Computed values

When intact adsorbed MeSO3H on amorphous SiO2 with 4.1 Si-CH3 groups/nm² (surface concentration Γ = 0.69 nm⁻²) is calculated with r²SCAN on r²SCAN+rVV10 geometries (remark: one small patch, and a learned potential made the glass), the shift of the vacuum level by the adsorbate (relative to the adsorbate-free surface) is 0.47 eV. We ran r²SCAN on r²SCAN+rVV10 geometries on intact adsorbed pyridine on amorphous HfO2 bearing 6.7 OH groups per square nanometer (surface concentration Γ = 0.84 nm⁻²) (remark: one small patch, and a learned potential made the glass) and found that its shift of the vacuum level by the adsorbate (relative to the adsorbate-free surface) is -0.40 eV.